crystal & space group & theory & result \\
\hline
orthorhombic CuIn$_{2}$TiO$_{6}$ & Pmmn & r²SCAN+U & highest magnetic moment on any atom 0.66 μ_B; J$_{s}$ 0.00 T; energy of the lowest non-ferromagnetic order relative to the ferromagnetic state -7 meV per magnetic atom \\
Zn2BeCrN4 & I-4 & r2SCAN & density ρ 5.10 g/cc; signed distance to the hull of all other phases (positive above) 55 meV/atom; energy of cohesion 4.13 eV atom⁻¹ \\
Hg3AsSeI & P3 & r²SCAN+rVV10 & net spin moment 0.00 μ_B/atom \\
triclinic Fe$_{2}$(SO$_{4}$)$_{2}$(OH)·H$_{2}$O & P1 & r²SCAN+U & density ρ 3.18 g/cc; signed distance to the hull of all other phases (positive above) 12 meV/atom \\
CaMoO4 & P4/nbm & r2SCAN & net spin moment 0.00 μ_B/atom \\
orthorhombic FeF$_{3}$ & Imma & r²SCAN+U & maximum altermagnetic spin splitting 0.12 eV; avg. altermagnetic splitting ΔE$_{avg}$ 0.017 eV; altermagnetic (AM) stabilisation energy ΔE = min(E$_{non}$-AM) − min(E$_{AM}$) 40.8 meV per magnetic atom \\
tetragonal Si(OH)$_{4}$ & I4$_{1}$/a & r²SCAN+rVV10 & density ρ 2.00 g/cc; signed distance to the hull of all other phases (positive above) 44 meV/atom; energy of cohesion 4.53 eV atom⁻¹ \\
RbPbBr3 & Cmcm & r²SCAN+rVV10 & calculated smallest direct band-gap energy E$_{g}$,dir 3.21 eV \\